Relaxed structures from a DFT study of N on Si's site at the Si core of the Frank partial of vacancy type in SiC (P63mc)

They can include metastable forms and reference structures, such as a clean host or a free molecule. Learned potentials proposed many of the starting structures, and made any amorphous part.

The defect in the dipole's cell (C360NSi359, charge -1), relaxed in r2SCAN:
720
Lattice="15.9459 -19.0004 0.0069 16.0182 19.0004 0.1043 0 0 12.3107" pbc="T T T"
Si 21.266 -10.875 0.046
C 15.936 -9.075 0.034
C 21.256 -8.985 0.057
Si 19.478 -8.424 0.053
Si 24.796 -8.016 0.067
C 14.199 -6.491 0.054
C 19.491 -6.534 0.08
Si 15.987 -5.928 0.075
Si 21.25 -5.842 0.084
C 16.036 -4.058 0.114
C 21.278 -3.972 0.11
C 10.71 -3.711 0.07
Si 17.805 -3.433 0.124
Si 12.551 -3.338 0.11
C 23.411 -1.376 0.114
C 8.988 2.866 0.12
C 10.687 5.61 0.117
Si 7.117 5.753 0.066
C 21.275 5.842 0.108
C 16.008 5.932 0.125
Si 12.455 6.382 0.12
Si 17.77 6.57 0.117
C 7.127 7.661 0.065
C 12.465 8.261 0.096
C 17.767 8.464 0.09
Si 10.657 8.696 0.086
Si 15.99 9.081 0.09
C 10.661 10.579 0.064
C 17.882 -1.561 0.169
C 12.691 -1.512 0.194
Si 10.981 -0.87 0.241
Si 16.142 -0.935 0.172
C 16.126 0.931 0.201
Si 19.555 1.542 0.235
Si 14.391 1.551 0.214
C 14.292 3.412 0.166
C 19.493 3.416 0.163
Si 10.732 3.75 0.156
Si 21.251 3.977 0.156
Si 16.032 4.057 0.157
Si 21.474 -0.906 0.267
C 11.042 0.919 0.298
C 21.298 0.915 0.315
Si 9.222 1.025 0.4
N 24.703 -1.187 0.983
Si 6.354 0.231 1.222
C 25.219 0.205 1.227
C 4.493 -0.357 1.341
C 7.999 -3.32 1.406
C 2.629 -2.902 1.438
Si 4.457 -2.307 1.414
Si 0.788 0.322 1.418
Si 27.172 0.473 1.438
C 16.781 -16.754 1.464
C 18.616 -14.199 1.518
C 13.22 -14.06 1.495
Si 15.021 -13.5 1.51
Si 20.405 -13.514 1.547
C 15.036 -11.578 1.542
C 9.727 -11.118 1.516
Si 13.28 -10.834 1.536
C 7.945 -8.396 1.5
Si 11.513 -8.155 1.539
C 6.166 -5.678 1.474
Si 7.971 -5.228 1.461
Si 25.401 -2.761 1.496
C 30.896 -0.307 1.527
C 6.348 2.287 1.478
C 27.335 2.471 1.549
Si 2.662 2.878 1.466
Si 14.97 16.755 1.545
C 20.401 -11.583 1.574
Si 18.608 -10.992 1.562
C 18.6 -9.092 1.583
C 13.264 -8.939 1.556
C 23.925 -8.733 1.6
Si 16.832 -8.455 1.58
Si 22.125 -8.28 1.599
C 16.848 -6.566 1.61
C 22.131 -6.406 1.618
C 11.52 -6.271 1.558
Si 18.617 -5.928 1.623
Si 13.341 -5.835 1.595
Si 23.872 -5.638 1.602
C 13.399 -3.985 1.644
C 23.858 -3.8 1.603
Si 9.818 -3.013 1.612
C 29.11 -2.926 1.555
Si 29.168 2.997 1.567
Si 8.037 3.311 1.632
Si 23.875 3.743 1.583
C 8.028 5.223 1.618
C 23.931 5.608 1.586
Si 25.746 5.975 1.598
Si 9.775 6.106 1.647
Si 20.415 6.5 1.644
C 9.796 7.991 1.627
Si 7.981 8.388 1.605
C 15.119 8.428 1.633
C 20.416 8.386 1.62
Si 23.994 8.709 1.607
Si 13.325 8.952 1.629
Si 18.655 9.075 1.624
C 13.314 10.853 1.604
C 18.642 10.975 1.604
Si 11.505 11.324 1.6
Si 22.203 11.409 1.6
Si 16.858 11.634 1.6
C 11.491 13.243 1.585
C 16.843 13.556 1.576
Si 13.215 14.103 1.573
Si 18.639 14.172 1.571
C 18.654 -4.058 1.654
Si 15.186 -3.418 1.658
Si 20.41 -3.388 1.665
C 15.278 -1.553 1.707
C 20.492 -1.535 1.731
Si 13.552 -0.915 1.731
Si 18.742 -0.935 1.715
Si 16.961 1.562 1.739
C 11.677 3.324 1.707
C 22.085 3.341 1.698
C 16.892 3.44 1.701
Si 13.408 3.994 1.699
Si 18.641 4.053 1.695
C 13.368 5.846 1.664
C 18.638 5.931 1.659
Si 15.123 6.541 1.659
C 9.95 -1.18 1.809
C 13.567 0.928 1.762
C 18.696 0.93 1.761
Si 11.828 1.508 1.811
Si 22.171 1.484 1.896
C 8.764 -0.069 2.048
C 7.281 -0.559 2.611
Si 24.415 1.052 2.777
Si 7.181 -2.512 2.899
C 1.719 -0.325 2.947
Si 3.565 0.305 2.913
C 14.036 -16.699 2.996
Si 15.867 -16.101 3.007
C 15.91 -14.176 3.043
Si 12.365 -13.323 3.04
Si 8.847 -7.858 3.038
C 8.833 -5.955 3.018
Si 5.314 -4.951 3.004
C 5.347 -3.005 2.964
C 28.064 -0.273 3.023
C 3.585 2.238 2.996
Si 5.403 2.91 3.025
Si 17.709 -13.556 3.06
C 17.716 -11.636 3.093
C 12.376 -11.402 3.069
Si 15.939 -10.973 3.086
Si 21.265 -10.875 3.12
Si 10.632 -10.585 3.058
C 15.936 -9.077 3.11
C 21.255 -8.985 3.129
C 10.599 -8.688 3.07
Si 14.178 -8.371 3.102
Si 19.476 -8.425 3.13
Si 24.795 -8.012 3.133
C 14.197 -6.492 3.131
C 24.794 -6.137 3.129
Si 10.662 -5.576 3.096
Si 26.487 -5.187 3.099
C 10.71 -3.711 3.148
C 26.425 -3.194 3.058
Si 28.143 -2.302 3.078
Si 29.956 0.352 3.062
C 24.682 2.966 3.066
Si 26.509 3.264 3.101
C 5.382 4.875 3.079
C 26.586 5.207 3.13
Si 7.117 5.753 3.143
Si 23.075 6.305 3.133
C 7.127 7.661 3.141
C 23.077 8.188 3.143
C 10.658 10.581 3.136
C 21.305 10.841 3.141
C 15.972 10.985 3.143
Si 14.172 11.564 3.137
Si 19.539 11.583 3.138
C 14.148 13.502 3.113
C 19.53 13.505 3.115
Si 15.928 14.19 3.111
C 15.905 16.118 3.087
Si 17.727 16.75 3.078
C 19.485 -6.54 3.157
Si 15.984 -5.929 3.152
Si 21.242 -5.84 3.162
C 16.032 -4.059 3.191
C 21.26 -3.986 3.188
Si 17.799 -3.433 3.2
Si 12.551 -3.338 3.187
Si 22.989 -3.21 3.155
C 17.867 -1.561 3.246
Si 16.132 -0.934 3.25
C 8.988 2.866 3.198
C 14.29 3.413 3.244
C 19.482 3.425 3.241
Si 10.732 3.75 3.233
Si 21.246 3.976 3.228
Si 16.03 4.059 3.235
C 10.687 5.61 3.194
C 21.273 5.842 3.185
C 16.007 5.934 3.203
Si 12.455 6.383 3.197
Si 17.769 6.571 3.194
C 12.464 8.263 3.173
C 17.766 8.464 3.168
Si 10.656 8.697 3.162
Si 21.322 8.947 3.154
Si 15.989 9.082 3.167
C 12.691 -1.512 3.271
C 23.044 -1.405 3.282
Si 10.981 -0.87 3.318
Si 21.344 -0.918 3.305
C 16.122 0.932 3.278
Si 14.388 1.552 3.291
Si 19.532 1.554 3.314
C 11.042 0.919 3.375
C 21.253 0.923 3.398
Si 9.222 1.025 3.477
Si 6.355 0.231 4.3
C 4.493 -0.357 4.418
C 25.258 0.416 4.43
C 16.78 -16.754 4.541
Si 7.971 -5.228 4.538
C 8 -3.319 4.484
C 2.629 -2.903 4.515
Si 4.457 -2.307 4.491
Si 0.786 0.322 4.495
Si 27.172 0.511 4.547
Si 2.662 2.878 4.543
C 18.616 -14.199 4.595
C 13.228 -14.048 4.574
Si 15.025 -13.494 4.587
Si 20.405 -13.514 4.624
C 15.039 -11.575 4.619
C 9.728 -11.116 4.593
Si 18.607 -10.993 4.639
Si 13.281 -10.833 4.611
C 13.264 -8.938 4.632
C 7.945 -8.396 4.577
Si 11.513 -8.155 4.615
C 11.52 -6.271 4.635
C 6.166 -5.678 4.551
C 29.101 -2.925 4.624
Si 24.16 -1.106 4.649
C 30.893 -0.307 4.604
C 6.348 2.288 4.556
C 27.361 2.5 4.632
Si 29.178 3.014 4.645
Si 23.878 3.746 4.629
C 11.478 13.263 4.633
Si 13.211 14.105 4.643
Si 18.639 14.172 4.648
Si 14.966 16.756 4.619
C 20.402 -11.583 4.65
C 18.599 -9.094 4.66
C 23.926 -8.734 4.673
Si 16.831 -8.457 4.657
Si 22.119 -8.293 4.675
C 16.845 -6.568 4.687
C 22.119 -6.429 4.694
Si 18.612 -5.931 4.699
Si 13.34 -5.835 4.672
Si 23.863 -5.687 4.677
C 18.643 -4.062 4.734
C 13.398 -3.985 4.722
C 23.844 -3.882 4.677
Si 15.184 -3.418 4.736
Si 20.395 -3.389 4.733
Si 9.819 -3.013 4.69
Si 25.472 -2.934 4.666
Si 8.037 3.311 4.71
C 8.028 5.222 4.695
C 23.932 5.611 4.653
C 13.368 5.846 4.741
C 18.637 5.933 4.738
Si 25.748 5.978 4.671
Si 9.776 6.105 4.724
Si 15.122 6.542 4.737
Si 20.415 6.501 4.72
C 9.796 7.989 4.703
Si 7.982 8.387 4.68
C 15.118 8.43 4.711
C 20.416 8.386 4.697
Si 23.994 8.71 4.682
Si 13.323 8.954 4.707
Si 18.655 9.075 4.701
C 13.31 10.858 4.679
C 18.642 10.975 4.681
Si 11.5 11.331 4.662
Si 22.203 11.409 4.677
Si 16.858 11.634 4.677
C 16.842 13.556 4.653
C 15.274 -1.553 4.788
C 20.434 -1.535 4.82
Si 13.549 -0.915 4.81
Si 18.706 -0.933 4.804
C 13.565 0.928 4.84
C 18.681 0.933 4.843
Si 16.952 1.565 4.819
C 11.677 3.324 4.785
C 22.086 3.349 4.773
C 16.888 3.443 4.779
Si 13.408 3.994 4.777
Si 18.637 4.056 4.774
C 9.951 -1.18 4.887
Si 11.827 1.509 4.889
Si 22.157 1.501 4.964
C 8.765 -0.069 5.126
C 7.282 -0.559 5.688
Si 24.478 1.249 5.891
C 5.347 -3.005 6.042
Si 7.181 -2.512 5.977
C 1.719 -0.325 6.024
Si 3.565 0.305 5.99
C 14.04 -16.696 6.074
Si 15.87 -16.1 6.086
C 15.912 -14.174 6.121
Si 17.711 -13.555 6.138
Si 12.377 -13.307 6.117
C 12.382 -11.391 6.147
Si 10.634 -10.58 6.134
C 10.599 -8.686 6.147
Si 8.847 -7.857 6.116
C 8.833 -5.955 6.095
Si 5.314 -4.951 6.082
C 28.065 -0.276 6.107
Si 29.957 0.351 6.141
C 3.585 2.238 6.074
Si 5.403 2.91 6.103
C 17.717 -11.636 6.171
Si 15.941 -10.971 6.164
Si 21.265 -10.879 6.199
C 15.936 -9.076 6.188
C 21.253 -8.992 6.208
Si 14.178 -8.37 6.179
Si 19.475 -8.429 6.207
Si 24.798 -8.027 6.215
C 14.196 -6.492 6.209
C 19.482 -6.543 6.234
C 24.801 -6.161 6.213
Si 15.983 -5.93 6.229
Si 21.238 -5.855 6.235
Si 10.662 -5.576 6.174
Si 26.516 -5.245 6.199
C 10.71 -3.711 6.226
Si 22.994 -3.303 6.218
C 26.494 -3.323 6.191
Si 28.156 -2.329 6.165
C 24.696 3.074 6.164
Si 26.538 3.308 6.179
C 5.382 4.875 6.156
C 26.599 5.235 6.208
Si 7.117 5.752 6.221
Si 23.076 6.309 6.207
C 7.128 7.66 6.218
C 23.078 8.19 6.218
C 17.766 8.465 6.245
Si 10.659 8.694 6.237
Si 21.323 8.948 6.231
Si 15.989 9.081 6.245
C 10.664 10.577 6.209
C 21.305 10.841 6.219
C 15.972 10.984 6.22
Si 14.171 11.56 6.213
Si 19.539 11.583 6.216
C 14.144 13.5 6.187
C 19.53 13.505 6.192
Si 15.926 14.189 6.186
C 15.903 16.117 6.162
Si 17.726 16.75 6.154
C 16.029 -4.06 6.27
C 21.253 -3.993 6.262
Si 17.793 -3.434 6.279
Si 12.551 -3.338 6.266
C 17.852 -1.563 6.337
C 23.139 -1.415 6.257
Si 16.124 -0.934 6.335
Si 21.345 -0.917 6.339
C 8.988 2.866 6.275
C 14.289 3.413 6.322
C 19.488 3.422 6.317
Si 10.732 3.75 6.311
Si 21.248 3.982 6.304
Si 16.029 4.059 6.313
C 10.687 5.609 6.271
C 21.274 5.845 6.261
C 16.007 5.934 6.28
Si 12.456 6.381 6.275
Si 17.769 6.572 6.272
C 12.467 8.26 6.25
C 12.693 -1.511 6.353
Si 10.982 -0.87 6.398
C 16.117 0.933 6.359
Si 14.385 1.553 6.37
Si 19.534 1.55 6.387
C 11.042 0.919 6.454
C 21.267 0.916 6.471
Si 9.223 1.025 6.555
Si 6.355 0.231 7.377
C 4.493 -0.357 7.496
C 25.261 0.456 7.493
C 16.783 -16.754 7.619
C 6.166 -5.678 7.629
Si 7.971 -5.228 7.616
C 7.999 -3.319 7.561
C 2.628 -2.903 7.592
Si 4.457 -2.307 7.569
Si 0.789 0.322 7.573
Si 27.184 0.523 7.623
C 6.348 2.288 7.634
Si 2.663 2.878 7.621
C 18.617 -14.199 7.673
C 13.233 -14.042 7.651
Si 15.029 -13.491 7.665
Si 20.405 -13.515 7.702
C 15.042 -11.572 7.698
C 20.402 -11.585 7.729
C 9.73 -11.107 7.671
Si 18.608 -10.993 7.717
Si 13.284 -10.827 7.69
C 18.599 -9.094 7.739
C 13.266 -8.934 7.711
Si 16.831 -8.456 7.735
C 7.944 -8.395 7.654
Si 11.513 -8.153 7.693
C 11.52 -6.27 7.713
Si 25.501 -2.97 7.739
C 29.116 -2.934 7.706
Si 24.225 -1.101 7.721
C 30.898 -0.308 7.682
C 27.367 2.514 7.709
Si 29.185 3.021 7.723
Si 23.878 3.787 7.724
C 23.933 5.636 7.738
Si 11.511 11.307 7.747
C 11.499 13.216 7.727
C 16.841 13.556 7.73
Si 13.217 14.092 7.724
Si 18.638 14.172 7.726
Si 14.973 16.754 7.698
C 23.926 -8.742 7.754
Si 22.12 -8.298 7.753
C 16.846 -6.567 7.765
C 22.12 -6.432 7.771
Si 18.613 -5.932 7.776
Si 13.341 -5.835 7.751
Si 23.869 -5.702 7.755
C 18.648 -4.061 7.81
C 13.399 -3.985 7.801
C 23.849 -3.887 7.757
Si 15.186 -3.418 7.817
Si 20.4 -3.398 7.811
Si 9.818 -3.013 7.768
Si 8.037 3.311 7.788
C 22.091 3.356 7.848
C 8.028 5.223 7.773
C 13.369 5.845 7.82
C 18.639 5.932 7.815
Si 25.753 5.992 7.751
Si 9.777 6.104 7.801
Si 15.124 6.539 7.816
Si 20.416 6.503 7.798
C 9.798 7.989 7.781
Si 7.983 8.382 7.759
C 15.122 8.425 7.789
C 20.417 8.387 7.775
Si 23.994 8.711 7.76
Si 13.329 8.947 7.785
Si 18.655 9.075 7.779
C 13.32 10.845 7.757
C 18.641 10.975 7.759
Si 22.203 11.41 7.755
Si 16.857 11.634 7.754
C 15.277 -1.553 7.875
C 20.484 -1.541 7.878
Si 13.551 -0.915 7.893
Si 18.731 -0.936 7.872
C 13.566 0.928 7.92
C 18.69 0.929 7.917
Si 16.956 1.563 7.895
C 11.677 3.323 7.863
C 16.892 3.44 7.856
Si 13.408 3.993 7.856
Si 18.64 4.054 7.85
C 9.95 -1.18 7.965
Si 11.827 1.508 7.968
Si 22.166 1.508 8.039
C 8.764 -0.069 8.204
C 7.281 -0.559 8.766
Si 24.486 1.268 8.975
C 5.346 -3.005 9.119
Si 7.181 -2.512 9.054
C 1.721 -0.325 9.102
Si 3.566 0.305 9.068
C 14.043 -16.695 9.152
Si 15.872 -16.1 9.163
C 15.913 -14.174 9.199
Si 17.712 -13.555 9.216
Si 12.38 -13.304 9.195
C 17.718 -11.635 9.249
C 12.383 -11.389 9.224
Si 15.942 -10.97 9.243
Si 10.635 -10.578 9.214
C 10.6 -8.684 9.226
Si 8.846 -7.857 9.194
C 8.833 -5.955 9.173
Si 5.313 -4.951 9.159
Si 28.166 -2.338 9.24
C 28.071 -0.275 9.179
Si 29.963 0.351 9.217
C 3.586 2.238 9.152
Si 5.403 2.911 9.181
C 24.699 3.087 9.243
C 5.382 4.875 9.235
C 15.907 16.116 9.241
Si 17.728 16.749 9.233
Si 21.265 -10.878 9.278
C 15.937 -9.074 9.267
C 21.254 -8.991 9.287
Si 14.179 -8.369 9.258
Si 19.475 -8.429 9.285
Si 24.8 -8.033 9.294
C 14.199 -6.49 9.288
C 19.484 -6.542 9.312
C 24.804 -6.166 9.293
Si 15.987 -5.928 9.308
Si 21.241 -5.857 9.314
Si 10.662 -5.576 9.252
Si 26.528 -5.266 9.277
C 16.037 -4.058 9.349
C 21.259 -3.993 9.338
C 10.71 -3.711 9.304
Si 12.55 -3.338 9.344
Si 22.999 -3.306 9.294
C 26.513 -3.35 9.259
C 23.161 -1.411 9.294
Si 26.543 3.316 9.259
C 26.602 5.24 9.286
C 10.687 5.609 9.35
Si 7.117 5.752 9.299
C 21.275 5.846 9.34
Si 23.076 6.315 9.293
C 7.128 7.66 9.297
C 23.078 8.194 9.3
C 12.468 8.258 9.329
C 17.768 8.463 9.324
Si 10.66 8.69 9.318
Si 21.322 8.949 9.31
Si 15.991 9.08 9.323
C 10.665 10.571 9.294
C 21.304 10.842 9.297
C 15.974 10.983 9.298
Si 14.174 11.556 9.292
Si 19.539 11.584 9.294
C 14.148 13.495 9.268
C 19.529 13.505 9.27
Si 15.928 14.188 9.266
Si 17.806 -3.433 9.359
C 17.894 -1.561 9.419
C 12.69 -1.512 9.431
Si 16.146 -0.935 9.415
Si 21.374 -0.909 9.414
C 16.127 0.931 9.438
Si 14.391 1.55 9.449
C 8.987 2.866 9.353
C 14.292 3.411 9.4
C 19.49 3.421 9.394
Si 10.732 3.75 9.389
Si 21.249 3.984 9.383
Si 16.032 4.057 9.392
C 16.009 5.931 9.359
Si 12.457 6.38 9.353
Si 17.771 6.57 9.351
Si 10.98 -0.87 9.475
C 11.041 0.919 9.532
C 21.272 0.919 9.54
Si 19.54 1.549 9.462
Si 9.222 1.025 9.633
Si 6.354 0.231 10.455
C 25.29 0.456 10.533
C 7.999 -3.32 10.639
Si 4.457 -2.307 10.647
C 4.493 -0.357 10.574
Si 0.79 0.322 10.65
C 16.782 -16.754 10.697
C 13.233 -14.043 10.728
Si 15.029 -13.491 10.743
C 9.73 -11.11 10.749
C 7.944 -8.395 10.733
C 6.166 -5.678 10.707
Si 7.971 -5.228 10.694
C 2.629 -2.903 10.671
Si 27.196 0.525 10.693
C 6.348 2.288 10.712
Si 2.662 2.878 10.699
C 18.617 -14.199 10.751
Si 20.405 -13.514 10.781
C 15.041 -11.572 10.775
C 20.402 -11.583 10.808
Si 18.608 -10.992 10.796
Si 13.283 -10.829 10.769
C 18.601 -9.092 10.818
C 13.266 -8.935 10.789
C 23.927 -8.736 10.835
Si 16.833 -8.454 10.814
Si 22.12 -8.294 10.832
Si 11.513 -8.154 10.772
C 16.85 -6.564 10.844
C 22.122 -6.428 10.85
C 11.521 -6.27 10.791
Si 13.342 -5.834 10.829
Si 23.87 -5.698 10.833
C 23.854 -3.884 10.825
Si 9.818 -3.013 10.846
Si 25.522 -2.983 10.795
C 29.117 -2.936 10.785
Si 24.297 -1.11 10.754
C 30.901 -0.309 10.758
C 27.371 2.514 10.785
Si 29.187 3.021 10.8
Si 23.876 3.773 10.812
C 23.933 5.627 10.822
Si 25.752 5.987 10.831
Si 7.983 8.385 10.839
Si 23.994 8.711 10.841
C 13.318 10.848 10.837
C 18.642 10.974 10.837
Si 11.508 11.312 10.833
Si 22.203 11.41 10.833
Si 16.858 11.634 10.833
C 11.494 13.228 10.821
C 16.842 13.556 10.809
Si 13.218 14.092 10.805
Si 18.639 14.172 10.804
Si 14.974 16.753 10.777
Si 18.62 -5.928 10.856
C 18.662 -4.055 10.89
C 13.4 -3.985 10.878
Si 15.187 -3.418 10.893
Si 20.421 -3.391 10.894
C 15.28 -1.553 10.945
Si 8.037 3.311 10.866
C 11.678 3.323 10.941
C 16.896 3.437 10.934
C 22.088 3.354 10.927
Si 13.409 3.993 10.933
Si 18.644 4.051 10.93
C 8.028 5.223 10.851
C 13.369 5.845 10.898
C 18.64 5.929 10.894
Si 9.776 6.105 10.88
Si 15.124 6.539 10.893
Si 20.416 6.501 10.878
C 9.797 7.989 10.86
C 15.121 8.426 10.867
C 20.417 8.386 10.854
Si 13.327 8.948 10.862
Si 18.656 9.075 10.857
C 20.569 -1.534 10.985
C 9.949 -1.18 11.042
Si 13.553 -0.916 10.966
Si 18.778 -0.936 10.966
C 13.567 0.927 10.996
C 18.706 0.927 10.998
Si 11.828 1.508 11.045
Si 16.967 1.559 10.975
Si 22.172 1.505 11.107
C 8.763 -0.069 11.281
C 7.281 -0.559 11.844
Si 24.466 1.218 12.017
Si 7.181 -2.512 12.132
Si 3.565 0.305 12.146
C 14.038 -16.7 12.229
Si 15.869 -16.102 12.242
Si 5.314 -4.951 12.237
C 5.346 -3.005 12.197
C 1.72 -0.325 12.18
C 28.083 -0.286 12.246
C 3.586 2.238 12.23
C 15.91 -14.176 12.277
Si 17.71 -13.556 12.294
Si 12.373 -13.314 12.272
C 17.716 -11.636 12.327
C 12.379 -11.396 12.301
Si 15.94 -10.972 12.321
Si 10.633 -10.582 12.293
C 10.599 -8.687 12.304
Si 14.179 -8.37 12.336
Si 8.847 -7.857 12.272
C 8.833 -5.955 12.251
Si 10.662 -5.576 12.329
Si 28.161 -2.333 12.315
Si 29.964 0.347 12.293
Si 5.403 2.911 12.259
C 24.692 3.038 12.329
Si 26.531 3.293 12.335
C 5.382 4.875 12.312
C 14.148 13.499 12.349
C 19.53 13.505 12.348
Si 15.929 14.189 12.344
C 15.906 16.117 12.321
Si 17.728 16.75 12.311
C 24.799 -6.143 12.378
Si 26.517 -5.232 12.369
Si 23.03 -3.278 12.37
C 26.484 -3.304 12.358
C 26.594 5.223 12.363
Si 23.076 6.307 12.374
C 23.077 8.189 12.378
Si 21.323 8.947 12.388
C 21.305 10.841 12.375
C 15.973 10.984 12.376
Si 14.173 11.56 12.371
Si 19.539 11.583 12.372
